Computed values

crystal, space group, method, result
BaRuBe12, Fm-3c, r2SCAN, bulk modulus 83 GPa
LiAlCl4, I-4, r2SCAN, shear modulus 4 GPa; Young's modulus 10 GPa
rhombohedral HfSnN2, R-3m, r2SCAN, volume 14.0 Å³/atom
monoclinic Pb2TiO6, P2/c, r²SCAN+rVV10, formation energy -1.76 eV/atom
CaBe2N2, I4/mcm, r2SCAN, density 2.73 g/cm³; energy above competing phases -92 meV/atom; cohesive energy 5.13 eV/atom
SrAcFe3O7, P21, r2SCAN, shear modulus 37 GPa; Young's modulus 98 GPa
triclinic GdZn3O4, P-1, r2SCAN, density 6.57 g/cm³; energy above competing phases 65 meV/atom; cohesive energy 4.60 eV/atom
tetragonal HfMoCo4ZnAl, P4/mmm, r2SCAN, volume 13.1 Å³/atom